Simulation summary

orthorhombic NaMn₂FeO₆ (No. 62) by PBE0 -> volume 10 Å³/atom
Ca3IrIn5 (P-62m) by DFT (r2SCAN) -> volume 25 Å³/atom